Simulation summary

1. CaPd2Au4 [#139]: r2SCAN shear modulus μ 34 GPa, elastic modulus (E) 94 GPa
2. CaIrGe3 [#107]: r2SCAN shear modulus μ 38 GPa, elastic modulus (E) 101 GPa